First-principles data

gaseous MoCl(NH2)⁺, quartet, cation of: amidochloromolybdenum by ωB97X-D3(BJ) → Mo–Cl distance 2.189 Å, Mo–N distance 1.850 Å, bond angle ∠(Cl–Mo–N) 119 degrees
the reactant complex of the gas-phase reaction MoOCl4 + Si(OOH)(OSiH3)3 → MoO(OOSi(OSiH3)3)Cl3 + HCl, singlet; second reactant: a molecular model of a hydroperoxide; surface modeled: silica by ωB97X-D3(BJ) → interatomic distance R(Mo-Cl) for the bond cleaved during the reaction 2.31 Å, Mayer bond index of the Mo-Cl bond that the reaction cleaves 1.03, interatomic distance R(H-O) for the bond cleaved during the reaction 0.97 Å, Mayer bond index of the H-O bond that the reaction cleaves 0.94, r(Mo–O) for the bond made in the reaction 2.51 Å, Mo–O Mayer BO (bond made in the reaction) 0.18
vapor-phase conversion of MoOCl4 and Al(CH3)3 into MoO(CH3)Cl3 and Al(CH3)2Cl by exchange of ligands by ωB97X-D3(BJ) → length of the reacting Mo–Cl bond in the first reactant 2.27 Å, Mayer's bond order for the reacting molybdenum-chlorine bond in the first-listed reactant 1.09, Mo Hirshfeld charge (first reactant) 0.82 e, length of the aluminum–carbon bond that reacts in the second reactant 1.96 Å, Mayer's bond order for the reacting aluminum-carbon bond in the second-listed reactant 1.05, Hirshfeld partial charge on the Al atom of the second reactant 0.59 e
transition state for the gas-phase ligand-exchange reaction MoOCl4 + SiH2Cl2 → MoH(O)Cl3 + SiHCl3, S = 0 pathway by ωB97X-D3(BJ) → r(Mo–Cl) for the bond being broken 2.54 Å, Mayer bond order of the scissile molybdenum–chlorine bond 0.62, r(Si–H) for the bond being broken 1.58 Å, Mayer bond order of the scissile silicon–hydrogen bond 0.50, length of the developing molybdenum–hydrogen bond 1.83 Å, Mayer bond order of the developing molybdenum–hydrogen bond 0.40
gas-phase formation of MoO(SiH3)Cl2 and SiH3Cl from MoOCl3 and Si2H6 by silylation by ωB97X-D3(BJ) → length of the reacting Mo–Cl bond in the first reactant 2.24 Å, Mayer's bond order for the reacting molybdenum-chlorine bond in the first-listed reactant 1.09, Mo Hirshfeld charge (first reactant) 0.76 e, interatomic distance of the second reactant's Si–Si bond involved in the reaction 2.33 Å, Si-Si Mayer bond order (reacting bond, second reactant) 0.95, Hirshfeld charge of the reacting Si atom in the second reactant 0.2 e
saddle point of the gas-phase MoCl5 + C6H5OH → Mo(OC6H5)Cl4 + HCl reaction, doublet path; second reactant: a molecular model of a phenolic hydroxyl; surface modeled: an oxidised carbon mask, or a resist by ωB97X-D3(BJ) → r(Mo–Cl) for the bond being broken 2.65 Å, Mayer bond order of the scissile molybdenum–chlorine bond 0.55, r(H–O) for the bond being broken 1.33 Å, Mayer bond order of the scissile hydrogen–oxygen bond 0.27, length of the developing molybdenum–oxygen bond 2.00 Å, Mayer bond order of the developing molybdenum–oxygen bond 0.66
protonolysis reaction MoCl4 + (CH3)3CNH2 → Mo((CH3)3CNH)Cl3 + HCl in the gas phase by ωB97X-D3(BJ) → length of the reacting Mo–Cl bond in the first reactant 2.22 Å, Mayer's bond order for the reacting molybdenum-chlorine bond in the first-listed reactant 1.12, Mo Hirshfeld charge (first reactant) 0.61 e, length of the hydrogen–nitrogen bond that reacts in the second reactant 1.02 Å, Mayer's bond order for the reacting hydrogen-nitrogen bond in the second-listed reactant 0.99
gas-phase reaction MoO2Br2 + SiCl(OSiH3)3 → MoO2BrCl + SiBr(OSiH3)3, second reactant: a molecular model of a chloride; surface modeled: silica by ωB97X-D3(BJ) → new Mo–Cl bond length in the first product 2.24 Å, MBO(Mo–Cl) for the new bond in the first product 1.00, Mo Hirshfeld charge (first product) 0.86 e, length of the newly formed Si–Br bond in the second product 2.22 Å, MBO of the newly formed Si–Br bond in product 2 1.08, Hirshfeld charge q(Si) at the reaction site of product 2 0.55 e
MoCl4 + SiHCl3 → Mo(SiCl3)Cl3 + HCl silylation transition state in the gas phase, reaction in the triplet state by ωB97X-V → r(Mo–Cl) for the bond being broken 2.51 Å, Mayer bond order of the scissile molybdenum–chlorine bond 0.69, r(H–Si) for the bond being broken 1.81 Å, Mayer bond order of the scissile hydrogen–silicon bond 0.27, length of the developing molybdenum–silicon bond 2.73 Å, Mayer bond order of the developing molybdenum–silicon bond 0.63
product complex that precedes separation into MoOCl3 and SiCl(OSiH3)3 in the vapor-phase MoOCl4 + Si(OSiH3)3 reaction, doublet; second reactant: a molecular model of an E′ centre, which is a threefold Si with an unpaired electron; surface modeled: silica by ωB97X-D3(BJ) → interatomic distance R(Mo-Cl) for the bond cleaved during the reaction 2.62 Å, Mayer bond index of the Mo-Cl bond that the reaction cleaves 0.41, r(Si–Cl) for the bond made in the reaction 2.09 Å, Si–Cl Mayer BO (bond made in the reaction) 0.96
gaseous MoCl(NCMe), name: (acetonitrile)chloromolybdenum by ωB97X-D3(BJ) (remark: a ground state's spin is unsure) → Mo–Cl distance 2.343 Å, Mo–N distance 2.136 Å, bond angle ∠(Cl–Mo–N) 180 degrees
the gas-phase ligand exchange MoO2I2 + Al(CH3)2Cl → MoO2ClI + Al(CH3)2I by ωB97X-D3(BJ) → new Mo–Cl bond length in the first product 2.24 Å, MBO(Mo–Cl) for the new bond in the first product 1.00, Mo Hirshfeld charge (first product) 0.82 e, length of the newly formed Al–I bond in the second product 2.47 Å, MBO of the newly formed Al–I bond in product 2 1.13, Hirshfeld charge at the Al center of the second product 0.53 e
gas-phase insertion reaction of SiH2 with MoO2Cl2 giving MoO2(SiH2Cl)Cl by ωB97X-D3(BJ) → length of the reacting Mo–Cl bond in the first reactant 2.24 Å, Mayer's bond order for the reacting molybdenum-chlorine bond in the first-listed reactant 1.00, Mo Hirshfeld charge (first reactant) 0.89 e
the gas-phase ligand exchange MoOCl4 + Zn(C2H5)2 → MoO(C2H5)Cl3 + Zn(C2H5)Cl by ωB97X-D3(BJ) → length of the reacting Mo–Cl bond in the first reactant 2.27 Å, Mayer's bond order for the reacting molybdenum-chlorine bond in the first-listed reactant 1.09, Mo Hirshfeld charge (first reactant) 0.82 e, length of the zinc–carbon bond that reacts in the second reactant 1.96 Å, Mayer's bond order for the reacting zinc-carbon bond in the second-listed reactant 0.97, Hirshfeld partial charge on the Zn atom of the second reactant 0.48 e
intermediate in the gas-phase ligand-exchange reaction MoCl5 + AlI3 → MoCl4I + AlClI2, doublet, with both the old and the new bonds by ωB97X-D3(BJ) → interatomic distance R(Mo-Cl) for the bond cleaved during the reaction 2.56 Å, Mayer bond index of the Mo-Cl bond that the reaction cleaves 0.57, interatomic distance R(Al-I) for the bond cleaved during the reaction 2.59 Å, Mayer bond index of the Al-I bond that the reaction cleaves 0.71, r(Mo–I) for the bond made in the reaction 2.83 Å, Mo–I Mayer BO (bond made in the reaction) 0.72